First-principles data

Crystal	Symmetry	Case	Theory	Remark	Result
MoVS4	-	As on the S site (next to 2 Mo and 1 V) in a sheet, 1/24 substitution	r2SCAN	-	work function φ 6.07 eV
CaAl2Si2	P63/mmc	-	r2SCAN	-	density of states within about 0.4 eV of the Fermi energy 0.148 states/eV per atom
Ba5Ga2Al3Sn	P-6m2	neutral Ga on the Sn site, 44-atom host supercell	HSE06	doubtful	density of states within about 0.4 eV of the Fermi energy 0.377 states/eV per atom
Sc5In3N8	Amm2	-	r2SCAN	-	lattice parameter a 3.241 Å; b-axis lattice constant 12.88 Å; lattice parameter c 9.141 Å
ZrCu4Al	F-43m	Cd on the Al site, Cd doping level: 25%	PBEsol	-	density of states within about 0.4 eV of the Fermi energy 0.472 states/eV per atom
Y3Al2	P4/mbm	neutral Y-site vacancy (4-fold site), 30-atom host supercell	r2SCAN	-	average displacement of first-nearest-neighbor atoms away from the defect site 0.200 Å; maximum host-atom displacement Δr_max 0.207 Å
Ti5Ni7	P-3m1	(10-10) surface, 8.2 Å thick layer	HISS	doubtful: it includes the strain energy of another functional's geometry	surface energy σ 2.16 J m-2
YScZr6Cu4	I4mm	-	HSE06	-	Debye temperature from elastic wave velocities 321.7 K